Computed values

Within HSEsol, a (110) film of InCuTiMg (roughly 11 Å in thickness, outermost In sites occupied by Sn) is found to have a net magnetization of 0.3 Bohr magnetons per atom.
orthorhombic Pt$_{4}$Mn$_{5}$Fe in #38 was studied in PBEsol (remark: doubtful), where its net magnetization equals 1.2 Bohr magnetons per atom.
tetragonal PtGdSi in #109 was studied in vdW-DF2, where its net magnetization equals 2.4 Bohr magnetons per atom.
monoclinic PtCo$_{2}$Ni$_{3}$ in #6 was studied in HSE06, where its net magnetization equals 1.2 Bohr magnetons per atom.